First-principles data

rutile GeO2 in P4_2/mnm, Hg-on-Ge substitution, charge +1, spin 1/2, about D2h symmetry, nucleus: Ge with 6 O at 1.83 to 1.91 Å, 3.5 Å from the atom with the most spin, mean of 4 alike by PBEsol on HSE06 geometries (remark: the isotropic part lacks core polarization) -> isotropic hyperfine coupling A_iso of the ⁷³Ge nucleus -0.03 MHz, anisotropic ⁷³Ge hyperfine coupling constant b (A∥ = a + 2b) -0.37 MHz
Ge, substitutional Fe atom, at the measured lattice, charge -2, spin 2, about D2d symmetry, nucleus: Ge with 4 Ge at 2.45 Å, 7.99 Å from the atom with the most spin, mean of 8 alike by PBEsol on HSE06 geometries (remark: another electronic state than HSE06's; the isotropic part lacks core polarization) -> isotropic hyperfine coupling A_iso of the ⁷³Ge nucleus -1.44 MHz, anisotropic ⁷³Ge hyperfine coupling constant b (A∥ = a + 2b) -0.08 MHz
zinc-blende SiGe, B-F pair (B_Si–F_i), an ordered alloy, charge -1, spin 1/2, about C3v symmetry, nucleus: Ge with 4 Si at 2.39 to 2.40 Å, 3.32 Å from the atom with the most spin, mean of 3 alike by DD-PBE0 on HSE06 geometries (remark: this charge is never the stable one; probably depends on the cell's size; the isotropic part lacks core polarization) -> isotropic hyperfine coupling A_iso of the ⁷³Ge nucleus -16.2 MHz, anisotropic ⁷³Ge hyperfine coupling constant b (A∥ = a + 2b) 0.22 MHz